{"compound": "BaGe2F6", "space_group": "#15", "system": "p-type conduction", "method": "r2SCAN + spin-orbit coupling", "thermopower at 900 K for a doping level of 1e+18 cm⁻³ [μV/K]": 752, "thermopower at 900 K for a doping level of 1e+19 cm⁻³ [μV/K]": 554, "thermopower at 900 K for a doping level of 1e+20 cm⁻³ [μV/K]": 356, "thermopower at 900 K for a doping level of 1e+21 cm⁻³ [μV/K]": 164}
{"compound": "CaB2S3O13", "space_group": "#11", "system": "p-type conduction", "method": "r2SCAN + spin-orbit coupling", "remark": "The holes are so heavy that they may hop rather than move in bands, which the calculation assumes", "thermopower at 900 K for a doping level of 1e+18 cm⁻³ [μV/K]": 853, "thermopower at 900 K for a doping level of 1e+19 cm⁻³ [μV/K]": 655, "thermopower at 900 K for a doping level of 1e+20 cm⁻³ [μV/K]": 456, "thermopower at 900 K for a doping level of 1e+21 cm⁻³ [μV/K]": 259}
{"compound": "Ag2HgSiTeS3", "space_group": "#8", "system": "conduction electrons", "method": "HSE06 + spin-orbit coupling", "thermopower at 900 K for a doping level of 1e+18 cm⁻³ [μV/K]": -450, "thermopower at 900 K for a doping level of 1e+19 cm⁻³ [μV/K]": -261, "thermopower at 900 K for a doping level of 1e+20 cm⁻³ [μV/K]": -125}
{"compound": "HgCdTe2", "space_group": "#31", "system": "p-type conduction", "method": "HSE06 + spin-orbit coupling", "thermopower at 900 K for a doping level of 1e+18 cm⁻³ [μV/K]": -45, "thermopower at 900 K for a doping level of 1e+19 cm⁻³ [μV/K]": 373, "thermopower at 900 K for a doping level of 1e+20 cm⁻³ [μV/K]": 216, "thermopower at 900 K for a doping level of 1e+21 cm⁻³ [μV/K]": 72}
{"compound": "SbAsO4", "space_group": "#11", "system": "conduction electrons", "method": "HSE06 + spin-orbit coupling", "thermopower at 900 K for a doping level of 1e+18 cm⁻³ [μV/K]": -767, "thermopower at 900 K for a doping level of 1e+19 cm⁻³ [μV/K]": -569, "thermopower at 900 K for a doping level of 1e+20 cm⁻³ [μV/K]": -372, "thermopower at 900 K for a doping level of 1e+21 cm⁻³ [μV/K]": -185}
{"compound": "Cs2PtC2", "space_group": "#164", "system": "p-type conduction", "method": "HSE06 + spin-orbit coupling", "thermopower at 900 K for a doping level of 1e+18 cm⁻³ [μV/K]": 734, "thermopower at 900 K for a doping level of 1e+19 cm⁻³ [μV/K]": 536, "thermopower at 900 K for a doping level of 1e+20 cm⁻³ [μV/K]": 336, "thermopower at 900 K for a doping level of 1e+21 cm⁻³ [μV/K]": 130}
{"compound": "AgTeO3", "space_group": "#11", "system": "conduction electrons", "method": "HSE06 + spin-orbit coupling", "thermopower at 900 K for a doping level of 1e+18 cm⁻³ [μV/K]": -672, "thermopower at 900 K for a doping level of 1e+19 cm⁻³ [μV/K]": -474, "thermopower at 900 K for a doping level of 1e+20 cm⁻³ [μV/K]": -277, "thermopower at 900 K for a doping level of 1e+21 cm⁻³ [μV/K]": -97}
{"compound": "PbB2O3F2", "space_group": "#157", "system": "conduction electrons", "method": "HSE06 + spin-orbit coupling", "thermopower at 900 K for a doping level of 1e+18 cm⁻³ [μV/K]": -807, "thermopower at 900 K for a doping level of 1e+19 cm⁻³ [μV/K]": -608, "thermopower at 900 K for a doping level of 1e+20 cm⁻³ [μV/K]": -410, "thermopower at 900 K for a doping level of 1e+21 cm⁻³ [μV/K]": -215}
{"compound": "CuTaF6", "space_group": "#148", "system": "conduction electrons", "method": "r2SCAN + spin-orbit coupling", "remark": "The undoped crystal's own electrons and holes change the coefficient by 10 μV/K or more up to 10¹⁹ per cm³ at 900 K, and the second set's often at heavier doping and lower temperature too. Those values, of which some even have their sign reversed, hang on the gap, and on giving electrons and holes the same relaxation time. r2SCAN usually makes a gap too narrow. HSE06 gives these bands a gap of 2.69 eV; The electrons are so heavy that they may hop rather than move in bands, which the calculation assumes", "thermopower at 900 K for a doping level of 1e+18 cm⁻³ [μV/K]": 132, "thermopower at 900 K for a doping level of 1e+19 cm⁻³ [μV/K]": -448, "thermopower at 900 K for a doping level of 1e+20 cm⁻³ [μV/K]": -493, "thermopower at 900 K for a doping level of 1e+21 cm⁻³ [μV/K]": -296}
{"compound": "orthorhombic CsAlH4", "system": "p-type conduction", "method": "HSE06 + spin-orbit coupling", "remark": "The holes are so heavy that they may hop rather than move in bands, which the calculation assumes", "thermopower at 900 K for a doping level of 1e+18 cm⁻³ [μV/K]": 854, "thermopower at 900 K for a doping level of 1e+19 cm⁻³ [μV/K]": 656, "thermopower at 900 K for a doping level of 1e+20 cm⁻³ [μV/K]": 458, "thermopower at 900 K for a doping level of 1e+21 cm⁻³ [μV/K]": 258}
{"compound": "BaAgInSe3", "space_group": "#11", "system": "conduction electrons", "method": "HSE06 + spin-orbit coupling", "thermopower at 900 K for a doping level of 1e+18 cm⁻³ [μV/K]": -458, "thermopower at 900 K for a doping level of 1e+19 cm⁻³ [μV/K]": -271, "thermopower at 900 K for a doping level of 1e+20 cm⁻³ [μV/K]": -144, "thermopower at 900 K for a doping level of 1e+21 cm⁻³ [μV/K]": -89}
{"compound": "BaSr(CO3)2", "space_group": "C2/c", "system": "electrons", "method": "HSE06 + spin-orbit coupling", "thermopower at 900 K for a doping level of 1e+18 cm⁻³ [μV/K]": -682, "thermopower at 900 K for a doping level of 1e+19 cm⁻³ [μV/K]": -484, "thermopower at 900 K for a doping level of 1e+20 cm⁻³ [μV/K]": -288, "thermopower at 900 K for a doping level of 1e+21 cm⁻³ [μV/K]": -109}
{"compound": "HgZnSe2", "space_group": "#31", "system": "p-type conduction", "method": "r2SCAN + spin-orbit coupling", "remark": "The undoped crystal's own electrons and holes change the coefficient by 10 μV/K or more up to 10¹⁹ per cm³ at 600 K and up to 10¹⁹ at 900 K, and the second set's often at heavier doping and lower temperature too. Those values, of which some even have their sign reversed, hang on the gap, and on giving electrons and holes the same relaxation time. r2SCAN usually makes a gap too narrow. HSE06 gives these bands a gap of 0.82 eV", "thermopower at 900 K for a doping level of 1e+18 cm⁻³ [μV/K]": -120, "thermopower at 900 K for a doping level of 1e+19 cm⁻³ [μV/K]": 225, "thermopower at 900 K for a doping level of 1e+20 cm⁻³ [μV/K]": 252, "thermopower at 900 K for a doping level of 1e+21 cm⁻³ [μV/K]": 107}
{"compound": "MoSBr", "space_group": "#216", "system": "conduction electrons", "method": "r2SCAN + spin-orbit coupling", "remark": "The undoped crystal's own electrons and holes change the coefficient by 10 μV/K or more up to 10¹⁸ per cm³ at 900 K, and the second set's often at heavier doping and lower temperature too. Those values hang on the gap, and on giving electrons and holes the same relaxation time. r2SCAN usually makes a gap too narrow. HSE06 gives these bands a gap of 1.72 eV", "thermopower at 900 K for a doping level of 1e+18 cm⁻³ [μV/K]": -593, "thermopower at 900 K for a doping level of 1e+19 cm⁻³ [μV/K]": -486, "thermopower at 900 K for a doping level of 1e+20 cm⁻³ [μV/K]": -294, "thermopower at 900 K for a doping level of 1e+21 cm⁻³ [μV/K]": -112}
{"compound": "Cu2WTe4", "space_group": "#121", "system": "conduction electrons", "method": "HSE06 + spin-orbit coupling", "thermopower at 900 K for a doping level of 1e+18 cm⁻³ [μV/K]": -218, "thermopower at 900 K for a doping level of 1e+19 cm⁻³ [μV/K]": -563, "thermopower at 900 K for a doping level of 1e+20 cm⁻³ [μV/K]": -380, "thermopower at 900 K for a doping level of 1e+21 cm⁻³ [μV/K]": -202}
{"compound": "wakefieldite-(Nd) (NdVO4)", "system": "conduction electrons", "method": "r2SCAN + spin-orbit coupling", "thermopower at 900 K for a doping level of 1e+18 cm⁻³ [μV/K]": -653, "thermopower at 900 K for a doping level of 1e+19 cm⁻³ [μV/K]": -455, "thermopower at 900 K for a doping level of 1e+20 cm⁻³ [μV/K]": -262, "thermopower at 900 K for a doping level of 1e+21 cm⁻³ [μV/K]": -98}
{"compound": "Sr4CaO5", "space_group": "I4/m", "system": "electrons", "method": "r2SCAN + spin-orbit coupling", "thermopower at 900 K for a doping level of 1e+18 cm⁻³ [μV/K]": -662, "thermopower at 900 K for a doping level of 1e+19 cm⁻³ [μV/K]": -464, "thermopower at 900 K for a doping level of 1e+20 cm⁻³ [μV/K]": -269, "thermopower at 900 K for a doping level of 1e+21 cm⁻³ [μV/K]": -96}
{"compound": "Ag2GeS3", "space_group": "#36", "system": "conduction electrons", "method": "r2SCAN + spin-orbit coupling", "thermopower at 900 K for a doping level of 1e+18 cm⁻³ [μV/K]": -425, "thermopower at 900 K for a doping level of 1e+19 cm⁻³ [μV/K]": -244, "thermopower at 900 K for a doping level of 1e+20 cm⁻³ [μV/K]": -96}
{"compound": "HgGeSe", "space_group": "#31", "system": "conduction electrons", "method": "HSE06 + spin-orbit coupling", "thermopower at 900 K for a doping level of 1e+18 cm⁻³ [μV/K]": -133, "thermopower at 900 K for a doping level of 1e+19 cm⁻³ [μV/K]": -252, "thermopower at 900 K for a doping level of 1e+20 cm⁻³ [μV/K]": -175}
{"compound": "cubic Pb2ScTaO6", "system": "conduction electrons", "method": "r2SCAN + spin-orbit coupling", "thermopower at 900 K for a doping level of 1e+18 cm⁻³ [μV/K]": -599, "thermopower at 900 K for a doping level of 1e+19 cm⁻³ [μV/K]": -401, "thermopower at 900 K for a doping level of 1e+20 cm⁻³ [μV/K]": -213, "thermopower at 900 K for a doping level of 1e+21 cm⁻³ [μV/K]": -81}
{"compound": "Sn3S4", "space_group": "C2/m", "system": "holes", "method": "r2SCAN + spin-orbit coupling", "remark": "The undoped crystal's own electrons and holes change the coefficient by 10 μV/K or more up to 10¹⁸ per cm³ at 600 K and up to 10¹⁹ at 900 K, and the second set's often at heavier doping and lower temperature too. Those values, of which some even have their sign reversed, hang on the gap, and on giving electrons and holes the same relaxation time. r2SCAN usually makes a gap too narrow. HSE06 gives these bands a gap of 0.73 eV", "thermopower at 900 K for a doping level of 1e+18 cm⁻³ [μV/K]": -74, "thermopower at 900 K for a doping level of 1e+19 cm⁻³ [μV/K]": 280, "thermopower at 900 K for a doping level of 1e+20 cm⁻³ [μV/K]": 250, "thermopower at 900 K for a doping level of 1e+21 cm⁻³ [μV/K]": 126}
{"compound": "zinc-blende InSb", "space_group": "F-43m", "system": "electrons", "method": "r2SCAN + spin-orbit coupling", "remark": "The undoped crystal's own electrons and holes change the coefficient by 10 μV/K or more up to 10¹⁸ per cm³ at 600 K and up to 10¹⁹ at 900 K, and the second set's often at heavier doping and lower temperature too. Those values hang on the gap, and on giving electrons and holes the same relaxation time. r2SCAN can close a real gap. HSE06 gives these bands a gap of 0.12 eV", "thermopower at 900 K for a doping level of 1e+18 cm⁻³ [μV/K]": -93, "thermopower at 900 K for a doping level of 1e+19 cm⁻³ [μV/K]": -147}
{"compound": "Be2SnSiAs4", "space_group": "#82", "system": "conduction electrons", "method": "HSE06 + spin-orbit coupling", "thermopower at 900 K for a doping level of 1e+18 cm⁻³ [μV/K]": -559, "thermopower at 900 K for a doping level of 1e+19 cm⁻³ [μV/K]": -366, "thermopower at 900 K for a doping level of 1e+20 cm⁻³ [μV/K]": -206, "thermopower at 900 K for a doping level of 1e+21 cm⁻³ [μV/K]": -118}
{"compound": "rhombohedral BaTiO3", "space_group": "R3m", "system": "electrons", "method": "HSE06 + spin-orbit coupling", "thermopower at 900 K for a doping level of 1e+18 cm⁻³ [μV/K]": -807, "thermopower at 900 K for a doping level of 1e+19 cm⁻³ [μV/K]": -609, "thermopower at 900 K for a doping level of 1e+20 cm⁻³ [μV/K]": -412, "thermopower at 900 K for a doping level of 1e+21 cm⁻³ [μV/K]": -221}